Simulation summary

According to r2SCAN-D4//ωB97X-D3(BJ), the gas-phase dissociative ionization e⁻ + ZnMe(NHMe) → ZnMe + NHMe⁺ (rearranged) + 2 e⁻ (remark: not checked against measurements) has a 0 K thermochemical threshold energy of 9.23 eV.